{"compound": "bare Ru(0001)", "system": "reaction [C2H3O2]* + HfI4 → I* + [C2H3O2]HfI3* at a full inhibitor layer of acetic acid (bound by AcOH → C2H3O2* + ½ H2; 7.6 per nm²), 1.57 nm² cell", "method": "rev-vdW-DF2//r2SCAN+rVV10", "remark": "not checked against measurements; a chelated product may be lower; a product has no bond to the surface, and might desorb", "E(adsorbed products) − E(separated reactants) [eV]": -1.43}